wurtzite GaN in No. 186, Li incorporated on the Ga sublattice (Li_Ga), charge +1, spin 3/2, about Cs symmetry, nucleus: Ga with 4 N at 1.92 to 1.95 Å, 1.95 Å from the atom with the most spin, mean of 4 alike; r2SCAN on HSE06 geometries (remark: a lower, rearranged state exists; the ground state is unsure); ⁶⁹Ga nuclear quadrupole coupling eQV_zz/h 10.5 MHz; ∫(ρ↑ − ρ↓) dV over the atom's Voronoi cell -0.006 electrons